Simulation summary

Calculations on cubic vanadium dihydride (space group Fm3̄m, cubic) (in the NbH₂ lattice) with r2SCAN meta-GGA yield a density of states within about 0.2 eV of the Fermi level of 0.392 states/eV per atom, a mean Fermi velocity of 3.697 10⁵ m/s, a spin polarisation near the Fermi level of 28.44 % and a largest spin moment on one atom of 1.713 μB.